First-principles data

| compound | space group | system | functional | magnetic moment of Pd (at the transition state) [μB] | relaxation volume (at the transition state) [Å³] | shortest Pd-Si distance (at the transition state) [Å] | shortest Pd-Nb distance (at the transition state) [Å] |
|---|---|---|---|---|---|---|---|
| niobium silicide NbSi₂ | P6₂22 | palladium hopping between interstitial positions | r2SCAN | 0 | 20.9 | 2.20 | 2.60 |